At the r2SCAN0 level, W4S5Se3 (Pm) (Pm order with 40% unlike pairs) (remark: doubtful: it includes the strain energy of another functional's geometry) shows an energy relative to the Pm order with 45% unlike pairs of 3.954 meV/atom.